Computed values

compound & system & functional & remark & stable charge with the Fermi level at the VBM of monoclinic HfO2 [e] & stable charge with the Fermi level at the CBM of monoclinic HfO2 [e] \\
\hline
oxygen vacancy with an added fluorine atom near the interface of monoclinic HfO$_{2}$(001) deposited on amorphous SiO$_{2}$ & d = 0.5 Å from interface 2 into m-HfO$_{2}$ & HISS & one site in one model; shallow levels aren't counted; includes a wider rearrangement of the stack & 1 & -2 \\